compound, symmetry, system, functional, remark, result
"unsupported orthorhombic GeO2(110) film (α-PbO2 type, Pbcn, 4 cation layers)", -, "indexed on a 4.3 × 5.3 × 4.8 Å cell, with 2 H2O taken up on each face per 33 Å² cell", one-shot HSE06 on r2SCAN+rVV10 orbitals and geometries, not checked against measurements, energy relative to the bulk rutile (P42/mnm) phase and free H2O at 0 K 20.2 meV per cation; energy of the crystal that it was cut from relative to the bulk rutile (P42/mnm) phase 115 meV per cation
sapphire (Al2O3), -, "Y at the Al position complexed with Zr at the Al position, in its lowest form at each charge", DD-r2SCAN, the supercell may bias an open shell's anisotropy; not checked against measurements, "lowest principal value of the elastic dipole (positive if it expands the crystal) (charge -1, Fermi level at the valence band top) 38.0 eV; middle principal value of the elastic dipole (positive if it expands the crystal) (charge -1, Fermi level at the valence band top) 51.4 eV; highest principal value of the elastic dipole (positive if it expands the crystal) (charge -1, Fermi level at the valence band top) 62.1 eV"
"bare WC(0001), ending in W", -, "ordered monolayer of the phosphonic acid C12H27O3P (R-PO(OH)2 → RPO3H* + ½ H2, R = dodecyl), 3.9 molecules per nm², 2 per cell", rev-vdW-DF2, this kind of calculation missed its lab check; such changes were mostly too negative, change in work function on coating -2.76 eV
RuO2, P42/mnm, "interstitial F, another low site, F next to 1 Ru and 6 O, 1.47 Å from the nearest ideal O site", r2SCAN+rVV10 on rescaled r2SCAN geometries, "not checked against measurements; run without spin, though r2SCAN would give the crystal moments", "relative energy (above r2SCAN's most stable site, which has F next to 3 Ru and 4 O, host O displaced off the lattice sites; without zero-point energy) 0.16 eV"
In-P bond-breaking step in wet etching of InP (modeled by the InCl2(H2O)-PH2 cluster) by liquid water, -, "3 further explicit waters, in pure water, hydrolysis", LC-ωPBE-D3(BJ)/SMD//B3LYP-D4, this method missed its lab check; includes the metal's uptake of water; the metal may hold too few waters, Gibbs energy of the product complex relative to the separated reactants (25 °C) 25.3 kJ/mol
gaseous SiHF3, -, name: trifluorosilane, binary-encounter-Bethe (BEB) theory on G0W0 levels//ωB97X-D3(BJ), not checked against measurements, total electron-impact ionization cross section at 15 eV 0.0141 Å²; total electron-impact ionization cross section at 20 eV 0.679 Å²; total electron-impact ionization cross section at 30 eV 2.60 Å²; total electron-impact ionization cross section at 50 eV 4.68 Å²; total electron-impact ionization cross section at 70 eV 5.55 Å²; total electron-impact ionization cross section at 100 eV 5.94 Å²
ZrHfO4, Pc, "Mg at the Hf position complexed with Y at the Hf position, polar orthorhombic phase, Hf and Zr in alternate (001) planes, charge 0, spin 1/2, about C1 symmetry, nucleus: Mg with 6 O at 1.98 to 2.32 Å, part of the defect, 3.04 Å from the atom with the most spin", HSE06, "a lower, rearranged state exists; the isotropic part lacks core polarization", principal ²⁵Mg hyperfine value (smallest in size) 0.13 MHz; principal ²⁵Mg hyperfine value (middle in size) 0.49 MHz; principal ²⁵Mg hyperfine value (largest in size) 0.50 MHz
reaction of H3PO4 with SiF3–OSiF3 (model compound for SiO2) that cleaves the Si–O linkage in aqueous solution, -, "3 further explicit waters, etchant at 1 mol/L, associative path", PBE0-D3(BJ)/SMD//B3LYP-D4, this method missed its lab check, "Gibbs energy barrier at 25 °C (largest rise from the reactants or any minimum reached first) 36.2 kJ/mol; log10 of the Eyring rate per bond in s⁻¹ (25 °C, 1 mol/L of etchant) 6.5"